Calculated properties

## F$_6$GaInNi in P312
DFT-PBEsol results
net magnetization: 0.2 μB per atom